formula, space group, theory, static dielectric constant κ
PbMgZn2Se2Te2, "Cm, #8", DFT-r2SCAN, 20.2